First-principles data

* Ca4SeS3 in P4/mmm, holes: r2SCAN + spin-orbit coupling highest power factor over relaxation time (300 K) 5.5 ×10¹⁰ W/(m K² s), highest power factor over relaxation time (600 K) 15 ×10¹⁰ W/(m K² s), highest power factor over relaxation time (900 K) 29 ×10¹⁰ W/(m K² s)
* CsBrO3 in R3m, electrons: HSE06 + spin-orbit coupling highest power factor over relaxation time (with a coefficient of at least 100 microvolt per K, 300 K) 4.3 ×10¹⁰ W/(m K² s), highest power factor over relaxation time (with a coefficient of at least 100 microvolt per K, 600 K) 22 ×10¹⁰ W/(m K² s)
* HgZnTe2 in Cm, electrons: r2SCAN + spin-orbit coupling (remark: The undoped crystal's own electrons and holes change the coefficient by 10 μV/K or more up to 10¹⁸ per cm³ at 900 K, and the second set's often at heavier doping and lower temperature too. Those values hang on the gap, and on giving electrons and holes the same relaxation time. r2SCAN usually makes a gap too narrow. HSE06 gives these bands a gap of 0.72 eV) highest power factor over relaxation time (300 K) 0.73 ×10¹⁰ W/(m K² s), highest power factor over relaxation time (600 K) 2.1 ×10¹⁰ W/(m K² s), highest power factor over relaxation time (900 K) 5.2 ×10¹⁰ W/(m K² s)
* ThGa2 in I41/amd, electrons: r2SCAN + spin-orbit coupling (remark: The undoped crystal's own electrons and holes change the coefficient by 10 μV/K or more up to 10²⁰ per cm³ at 300 K, up to 10²¹ at 600 K and up to 10²¹ at 900 K, and the second set's often at heavier doping and lower temperature too. Those values, of which some even have their sign reversed, hang on the overlap, and on giving electrons and holes the same relaxation time. r2SCAN can close a real gap. HSE06 gives these bands no gap) highest power factor over relaxation time (with a coefficient of at least 100 microvolt per K, 300 K) 60 ×10¹⁰ W/(m K² s)